First-principles data

compound & space group & functional & result \\
\hline
(001) tetragonal Ti$_2$ZnAl surface & P4/mmm & PBEsol & surface energy per unit area 2.0 J m⁻² \\
tetragonal FeCo$_4$ & I4/m & r²SCAN & bulk modulus B 202 GPa \\